Calculated properties

Pa(110) on SrN6(001) | r²SCAN+rVV10 with HSE06 band edges (remark: this method failed a lab check: a barrier's change between two metals on one substrate) | electron barrier: 1.03 eV | hole barrier: 3.88 eV
Bi substituting for Ge or Si at the PtSi(110)/Si0.5Ge0.5(111) interface, 1.25 x 10^14 cm^-2 | HSE06 (remark: the Fermi level reaches a band edge; a lone dopant may differ; an idealized interface; the same calculation in r2SCAN failed its lab check) | electron barrier: 0.79 eV | hole barrier: 0.13 eV
Re(0001)/single-layer GeS contact | r²SCAN+rVV10 with HSE06 band edges (remark: the sheet didn't stay whole; this method failed a lab check: a barrier's change between two contacts, against spectra) | electron barrier: 0.855 eV | hole barrier: 1.545 eV
Pt(111) on a Hf-terminated SrHfO3(101) substrate | r²SCAN+rVV10 with HSE06 band edges | electron barrier: 3.47 eV
Nb(100) on Sr3SiO(010) | r²SCAN+rVV10 with HSE06 band edges (remark: this method failed a lab check: a barrier's change between two metals on one substrate) | electron barrier: 0.58 eV | hole barrier: 0.11 eV
TaAl3/β-Ga2O3(100) metal-semiconductor junction | r²SCAN with HSE06 band edges (remark: this method failed its lab check) | electron barrier: -0.12 eV | hole barrier: 4.30 eV
a-Al0.8Si0.2O1.6 on SiGe3 | r²SCAN with hybrid band edges (remark: a learned potential made the glass; this method failed its lab check) | electron barrier: 2.854 eV | hole barrier: 3.862 eV
ZrNi3/F-terminated diamond(111) metal-semiconductor junction | r²SCAN with HSE06 band edges (remark: this method failed its lab check) | electron barrier: 0.31 eV | hole barrier: 4.99 eV
Mo3B2(100) on BaZnO2(01-12) | r²SCAN+rVV10 with HSE06 band edges (remark: this method failed a lab check: a barrier's change between two metals on one substrate) | electron barrier: 0.85 eV | hole barrier: 3.13 eV
AuAl2 on Si(001) | r²SCAN with HSE06 band edges (remark: this method failed its lab check) | electron barrier: 0.75 eV | hole barrier: 0.36 eV
Rh on GaP(001) | r²SCAN with HSE06 band edges (remark: this method failed a lab check: a barrier's change between two contacts on one III–V crystal; this method failed a lab check: a barrier's change between two nitrides or other such compounds on Si or Ge) | electron barrier: 1.32 eV | hole barrier: 0.91 eV
NbSe2(0001) on CaMg2As2(0001) | r²SCAN+rVV10 with HSE06 band edges (remark: this method failed a lab check: a barrier's change between two metals on one substrate) | electron barrier: 1.79 eV | hole barrier: 0.05 eV
SnP3/6H-SiC(0001) metal-semiconductor junction | r²SCAN with HSE06 band edges (remark: this method failed its lab check) | electron barrier: 0.32 eV | hole barrier: 2.59 eV
Pd3B/InGaAs2(110) metal-semiconductor junction | r²SCAN with HSE06 band edges (remark: this method failed its lab check) | electron barrier: 0.03 eV | hole barrier: 0.49 eV
AuSn/AlGaN2(0001) metal-semiconductor junction | r²SCAN with HSE06 band edges (remark: this method failed its lab check) | electron barrier: 1.97 eV | hole barrier: 2.22 eV
BePd/diamond(110) metal-semiconductor junction | r²SCAN with HSE06 band edges (remark: this method failed its lab check) | electron barrier: 4.35 eV | hole barrier: 0.95 eV
V3Si on AlSb(001) | r²SCAN with HSE06 band edges (remark: this method failed a lab check: a barrier's change between two contacts on one III–V crystal; this method failed a lab check: a barrier's change between two nitrides or other such compounds on Si or Ge) | electron barrier: 0.98 eV | hole barrier: 0.59 eV
LaRh2(100) on BaSrTi2O6(110) [perovskite (100)] | r²SCAN+rVV10 with HSE06 band edges (remark: this method failed a lab check: a barrier's change between two metals on one substrate) | electron barrier: 0.17 eV | hole barrier: 3.13 eV
Hf2S(0001) on orthorhombic SrZrO3(001) | r²SCAN+rVV10 with HSE06 band edges (remark: this method failed a lab check: a barrier's change between two metals on one substrate) | electron barrier: 0.38 eV | hole barrier: 4.93 eV
Cu(001) on a Sr-terminated SrHfO3(010) substrate | r²SCAN+rVV10 with HSE06 band edges | electron barrier: 2.45 eV
LaRu2/ZnO(0001) metal-semiconductor junction | r²SCAN with HSE06 band edges (remark: this method failed its lab check) | electron barrier: 0.39 eV | hole barrier: 2.11 eV
ScSb/c-BN(001) metal-semiconductor junction | r²SCAN with HSE06 band edges (remark: this method failed its lab check) | electron barrier: 3.67 eV | hole barrier: 2.11 eV
amorphous GeSiO4 on GaN | r²SCAN with hybrid band edges (remark: a learned potential made the glass; this method failed a lab check: barrier for electrons) | electron barrier: 2.075 eV
Ir2Si on Si(111), with segregated Te | r²SCAN with HSE06 band edges (remark: this method failed its lab check) | electron barrier: 0.49 eV | hole barrier: 0.63 eV
TaNi2Ga/ZnTe(110) metal-semiconductor junction | r²SCAN with HSE06 band edges (remark: this method failed its lab check) | electron barrier: 0.95 eV | hole barrier: 1.00 eV
VSi2/AlN(0001) metal-semiconductor junction | r²SCAN with HSE06 band edges (remark: this method failed its lab check) | electron barrier: 2.72 eV | hole barrier: 2.89 eV
VH2(111) on AgCuS(001) | r²SCAN+rVV10 with HSE06 band edges (remark: this method failed a lab check: a barrier's change between two metals on one substrate) | electron barrier: 0.77 eV | hole barrier: 0.36 eV
RhO2 on β-Ga2O3(001) | r²SCAN with HSE06 band edges (remark: this method failed its lab check) | electron barrier: 2.44 eV | hole barrier: 1.74 eV
Cr(100) on NiO(100) | r²SCAN+rVV10 with HSE06 band edges (remark: this method failed a lab check: a barrier's change between two metals on one substrate) | electron barrier: 1.59 eV | hole barrier: 3.04 eV
Ta2Si/InAs(110) metal-semiconductor junction | r²SCAN with HSE06 band edges (remark: this method failed its lab check) | electron barrier: -0.41 eV | hole barrier: 0.66 eV
Ir(111) on a LaInO3(100) substrate | r²SCAN+rVV10 with HSE06 band edges | electron barrier: 1.86 eV
Nb3In/Ge(100) metal-semiconductor junction | r²SCAN with HSE06 band edges (remark: this method failed its lab check) | electron barrier: 0.52 eV | hole barrier: 0.13 eV